HSE06-D3(BJ)//r2SCAN+rVV10 run on clean (2×2)-reconstructed InN(0001̄) with indium adatoms, reaction Ga(C2H5)3(g) → Ga(C2H5)2* + C2H5* (dissociative adsorption; Ga(C2H5)2 goes to the N rest atom and C2H5 to the In adatom) at an adatom and the nearest rest atom (bare In and bare N), surface cell area 1.30 nm² (remark: not checked against measurements) finished: adsorption energy before reaction (negative if bound) = -2.80 eV, reaction energy (from the separated reactants to the product) = -3.85 eV
r2SCAN+rVV10 run on Ge(100) 2×1 with both atoms of every dimer bearing one Br, etch step (*Ge)2GeBr2 + Br(g) → (*Ge)GeBr3 + *Ge• (Br• breaking the Ge-Ge back bond; once the site has reacted with 1 Br2), surface unit cell of 1.28 nm² (remark: not checked against measurements; includes the strain of a crowded layer; one ligand starts as a bridge to another atom; without the halogen atom's spin-orbit coupling) finished: adsorption energy before reaction (negative if bound) = -0.51 eV